DFT results

When Cu2Mg11O13 (C2/m) is calculated with DFT-r2SCAN, the energy above hull is 29 meV/atom, the cohesive energy is 5.05 eV/atom and the density is 4.11 g/cm³.
When Ag₃ZrF₇ (Cm, no. 8) is calculated with DFT-r2SCAN, the energy above hull is 15 meV/atom, the cohesive energy is 4.34 eV/atom and the density is 5.69 g/cm³.